Calculated properties

Rb2PaHfTe6 (#225) by r2SCAN+rVV10 → volume 38.1 Å³ per atom
KMnMoO4F (#33) by a test of r2SCAN's magnetic order (no splitting calculated) (remark: not an altermagnet) → mean AM spin splitting at the HSE06 level 0.000 eV
AgAuSe (#67) by r2SCAN meta-GGA → magnetic moment 0.00 μB/atom
Na2MnCr2Se6 (#12) by HSE06 hybrid DFT → calculated smallest valence-to-conduction band separation at the same k-point 0.59 eV
ReN2 (#14) by DFT (PBEsol) → crystal density 13.40 g/cc, signed distance to the hull of all other phases (positive above) 23 meV per atom, electronic DOS g(EF) 0.04 per eV per atom
ZnGe2(NH3)2(CH3)2S4 (#24), (010)-oriented surface by r2SCAN meta-GGA → surface energy 0.17 J/m²
Co3Cd4Sn3 (Im-3m) by r2SCAN meta-GGA → magnetic moment 0.06 μB/atom
NaBi2 (#12) by HSE06 with spin-orbit coupling → HSE06 separation of the Weyl nodes closest to the Fermi level 0.00 Å⁻¹, log10 of the conduction electron concentration in cm⁻³ at room temperature (HSE06) 20.4